Computed values

At the DFT (r2SCAN) level, Rb5Ni4O9 (Imm2) (species: Rb) shows an energy given off on taking up solid Rb of 1.64 eV per Rb atom and a first-step rubidium uptake by weight of starting material of 21.2 %.